Al₂AsInP₂ (100) surface in Imm2, No. 44, 4.0 Å film
functional: DFT (PBEsol)
electron affinity: 3.76 eV

cubic CTi₂, V_C⁰, 24-atom cell, C-rich
functional: r2SCAN meta-GGA
defect formation energy: 3.37 eV

NiO₈SiTiZn₃ in R3m, No. 160
functional: DFT (PBE)
remark: doubtful: it includes the strain energy of another functional's geometry
energy of mixing from Ni4TiSiO8 and Zn4TiSiO8 in the F-43m structure: 0.154 meV/atom

sodium lithium aluminum selenide NaLiAl₂Se₄ in C222₁, No. 20, (010) slab, 9.6 Å film
functional: DFT (PBEsol)
ionization energy: 4.60 eV

AsCdPSn in R3m, No. 160
functional: DFT (PBEsol)
remark: doubtful
density of states within about 0.2 eV of the Fermi level: 0.092 states/eV per atom

half-Heusler ScNiSb in F-43m, neutral O interstitial, 24-atom cell
functional: DFT (PBEsol)
largest shift of a host atom: 0.455 Å

MnP-type NiSi in Pnma, (100) surface, 10.2 Å film
functional: r2SCAN+rVV10
density of states within about 0.2 eV of the Fermi level: 0.373 states/eV per atom

indium sulfide InS in P6₃/mmc, No. 194, two-dimensional structure, 2 layers
functional: PBE+D3(BJ)
ionization energy: 6.13 eV

ordered Cd₀.₆Hg₀.₄S in R3m, No. 160, Bi_S (site 1 of 5), 5% Bi
functional: r2SCAN+rVV10
remark: doubtful: the moment doesn't fit the electron count, so bands are partly filled on this k-mesh
net spin moment of the cell: 0.778 μB
largest spin moment on one atom: 0.162 μB

ordered In₀.₅Al₀.₅Sb in P3m1, No. 156, under -1% of biaxial strain in the (0001) plane
functional: HSE06@PBE
computed widest gap near the Fermi level: 1.226 eV
computed gap between filled and empty levels: 1.226 eV

Hf-Co-Ga compound HfCoGa in P6̄2m, No. 189, (101̄0) slab, 6.0 Å film
functional: DFT (PBEsol)
work function: 3.88 eV

tetragonal TlInTe2 in I4/mcm
functional: PET-OMat-S (machine-learned potential)
elastic constant C44: 6.21 GPa
Poisson's ratio (Hill average): 0.310
longitudinal speed of sound in a polycrystal: 2.026 km/s
transverse speed of sound in a polycrystal: 1.064 km/s
elastic Debye temperature: 108.4 K
expt.: Debye temperature = 148 K (TlSe type)

1T-HfSe₂, two-dimensional structure, 1 layer
functional: PBE0@PBE
computed band gap: 1.98 eV
expt.: bulk HfSe2 (P-3m1): band gap = 1.13 eV

Ta-Nb-Ru compound Ta₂NbRu₃ in P4/mmm, No. 123
functional: PET-OMat-S (machine-learned potential)
lowest optical phonon at the zone centre (negative if imaginary): 64.32 cm⁻¹

CuAu-ordered In₀.₅Al₀.₅As, Liᵢ⁰, 32-atom cell
functional: DFT (PBE)
largest shift of a host atom: 0.065 Å

hafnium manganese iron germanide HfMn₃Fe₃Ge₆ in P2, No. 3
functional: r2SCAN meta-GGA
net moment: 1.01 μB/atom